Computed values

the thermal Ni(dmap)2/O₂ ALD process for Ni on Ni(111) (doses: 10 Pa for 2 s then 100 Pa for 10 s, with 5 s purges, dmap: 1-dimethylamino-2-propoxide) was studied in a mean-field microkinetic model on rev-vdW-DF2 (worse than guessing on published processes) (remark: this model missed its lab check; the growth of metal is probably false, as such processes give oxides; may miss an oxide, with no Hubbard U; the model has no sink for the precursor's carbon, so any that stays limits growth; no sign that the precursor is stable; saturation is unsure, as dense layers rebuild the surface; rests on which adsorbates are assumed to crowd each other; the precursor may go on decomposing, so the real window may end far lower; the film may be impure), where its maximum deposition temperature within the ALD window, scanned from 50 to 400 °C equals 250 °C.
the AB-type thermal ALD process for Ir on Ir(111) (A = Ir(C2H4)2Cp, B = H₂O) (doses: 10 Pa for 2 s then 100 Pa for 10 s, with 5 s purges) was studied in a mean-field microkinetic model on r²SCAN+rVV10//rev-vdW-DF2 (worse than guessing on published processes) (remark: this model missed its lab check; the model has no sink for the precursor's carbon, so any that stays limits growth; no sign that the precursor is stable), where its maximum deposition temperature within the ALD window, scanned from 50 to 400 °C equals 400 °C.
Within a mean-field microkinetic model on r²SCAN+rVV10//rev-vdW-DF2 (worse than guessing on published processes), Rh grown on Rh(100) by thermal MeCpRh(CHD)/O₃/H₂ ALD (doses: 10 Pa for 2 s then 100 Pa for 10 s then 100 Pa for 10 s, with 5 s purges, chd: 1,3-cyclohexadiene) (remark: this model missed its lab check; the model has no sink for the precursor's carbon, so any that stays limits growth; no sign that the precursor is stable; saturation is unsure, as dense layers rebuild the surface; the window has gaps) is found to have a maximum deposition temperature within the ALD window, scanned from 50 to 400 °C of 400 °C.
Within a mean-field microkinetic model on optB88-vdW//rev-vdW-DF2 (worse than guessing on published processes), MoSi₂ thermal ALD using MoF₆ first, SiHCl₃ second and H₂ third, on the Mo/Si-terminated tetragonal MoSi₂(110) substrate (doses: 10 Pa for 2 s then 100 Pa for 10 s then 100 Pa for 10 s, with 5 s purges) (remark: this model missed its lab check; some by-products' volatility is assumed; saturation is unsure, as dense layers rebuild the surface; the window has gaps; a dose's limit may be the assumed depth at some temperatures) is found to have a maximum deposition temperature within the ALD window, scanned from 50 to 400 °C of 400 °C.